Simulation summary

formula & system & method & remark & result \\
\hline
reaction of HF with Si(OH)3–OSi(OH)3 (model compound for SiO2) that cleaves the Si–O linkage in aqueous solution & 6 added explicit waters, c(etchant) = 1 mol/L, along the associative path & r2SCAN-D4/SMD//B3LYP-D4 & this method missed its lab check; the change with temperature is unreliable & common logarithm of the transition-state theory (TST) rate per bond per second in 1 molar etchant at 80 °C 6.1 \\
aqueous oxidation of the Si-Si bond of Si(BH3⁻)(SiH3)(OH)-SiH3 (a cluster model of silicon with boron) by peracetic acid & 3 additional explicit water molecules, 1 M etchant, single-step oxidation & PBE0-D3(BJ)/SMD//B3LYP-D4 & this method missed its lab check & common logarithm of the transition-state theory (TST) rate per bond per second in 1 molar etchant at 25 °C -2.0 \\
wet-etch step cleaving the Ge-H bond of GeH2(GeH3)-H (Ge cluster model) with HF2⁻ and NH4⁺ in water & 3 more waters included explicitly, 1 mol dm⁻³ etchant with its components already associated, proceeds directly with no adduct & LC-ωPBE-D3(BJ)/SMD//B3LYP-D4 & this method missed its lab check; the change with temperature is unreliable; ωB97M-V's barriers for Ge and SiGe are far above those from measured etch rates & log10(k_Eyring/s⁻¹) per bond at 80 °C with 1 mol/L pre-associated etchant -7.8 \\
oxidation of the Ge-Si bond in the SiGe cluster model Ge(GeH3)(SiH3)(OH)-SiH3 by aqueous peracetic acid & extra explicit H2O: 3, etchant: 1 mol/L, reaction type: multistep oxidation & PBE0-D3(BJ)/SMD//B3LYP-D4 & this method missed its lab check; the change with temperature is unreliable; the vibrations don't confirm a saddle; ωB97M-V's barriers for Ge and SiGe are far above those from measured etch rates & common logarithm of the transition-state theory (TST) rate per bond per second in 1 molar etchant at 80 °C 0.5 \\
reaction of H3PO4 with SiF3–OSiH3 (model compound for SiO2) that cleaves the Si–O linkage in aqueous solution & +1 explicit H2O, [etchant] = 1 M, associative route & DLPNO-CCSD(T)/CBS//B3LYP-D4 plus ωB97M-V/SMD solvation & this method missed its lab check; the change with temperature is unreliable & common logarithm of the transition-state theory (TST) rate per bond per second in 1 molar etchant at 80 °C 0.8; common logarithm of the transition-state theory (TST) rate per bond per second in 1 molar etchant at 160 °C 1.1 \\
aqueous-phase H2O2 oxidation of the SiF3-SiH2SiH3 cluster model of Si at its Si-Si bond & extra explicit H2O: 3, etchant: 1 mol/L, reaction type: multistep oxidation & DLPNO-CCSD(T)/CBS//B3LYP-D4 plus ωB97M-V/SMD solvation & this method missed its lab check; the change with temperature is unreliable & common logarithm of the transition-state theory (TST) rate per bond per second in 1 molar etchant at 80 °C 2.2 \\
the aqueous cleavage of the Si-Si bond of Si(OH)3-Si(SiH3)(GeH3)2 (a cluster model of SiGe) by F⁻ & 3 further explicit waters, etchant at 1 mol/L, associative path & ωB97M-V/C-PCM//B3LYP-D4 & this method missed its lab check; the change with temperature is unreliable & common logarithm of the transition-state theory (TST) rate per bond per second in 1 molar etchant at 80 °C 4.8 \\
H3PO4/H3O⁺ pathway for Si–O cleavage of the SiO_xN_y model cluster Si(NH2)3-OSiH3 in water & associative reaction path, 1 M etchant as a preformed complex, 3 added explicit waters & ωB97M-V/C-PCM//B3LYP-D4 & this method missed its lab check; the change with temperature is unreliable; probably overstates the barrier, as another protonated group would leave first & log10(k_Eyring/s⁻¹) per bond at 80 °C with 1 mol/L pre-associated etchant 0.2; log10(k_Eyring/s⁻¹) per bond at 160 °C with 1 mol/L pre-associated etchant 2.5 \\
aqueous cleavage of the Si-O bond of Si(OH)3-OAl(OH)3⁻ (a cluster model of a silicate of Al) by F⁻ & 3 added explicit waters, c(etchant) = 1 mol/L, along the associative path & r2SCAN-D4/SMD//B3LYP-D4 & this method missed its lab check; the change with temperature is unreliable; continuum solvation is poor at so high a charge; the metal has fewer neighbors than in many solids, so may react far more easily than its film; the metal may hold too few waters; forms with a further bridge, which can be much lower, were left out & common logarithm of the transition-state theory (TST) rate per bond per second in 1 molar etchant at 80 °C -1.1 \\
the aqueous cleavage of the Ge-O bond of Ge(OGeH3)2(OH)-OGeH3 (a cluster model of GeO2) by H3PO4 & 3 further explicit waters, etchant at 1 mol/L, associative path & ωB97M-V/C-PCM//B3LYP-D4 & this method missed its lab check; the change with temperature is unreliable & common logarithm of the transition-state theory (TST) rate per bond per second in 1 molar etchant at 80 °C 4.0; common logarithm of the transition-state theory (TST) rate per bond per second in 1 molar etchant at 160 °C 3.2 \\
the aqueous oxidation of the Si-H bond of SiF3-H by H2SO5 & 3 further explicit waters, etchant at 1 mol/L, its parts already together, multistep oxidation & ωB97M-V/C-PCM//B3LYP-D4 & this method missed its lab check; the change with temperature is unreliable & log10(k_Eyring/s⁻¹) per bond at 80 °C with 1 mol/L pre-associated etchant -5.9; log10(k_Eyring/s⁻¹) per bond at 130 °C with 1 mol/L pre-associated etchant -4.7 \\
the aqueous cleavage of the Si-O bond of Si-OH at a corner of the cube Si8O12, whose other corners bear H (a cluster model of SiO2) by water (helped by H3PO4) & 3 further explicit waters, etchant at 1 mol/L, associative path & r2SCAN-D4/SMD//B3LYP-D4 & this method missed its lab check; the change with temperature is unreliable & common logarithm of the transition-state theory (TST) rate per bond per second in 1 molar etchant at 80 °C 0.2; common logarithm of the transition-state theory (TST) rate per bond per second in 1 molar etchant at 160 °C 0.4 \\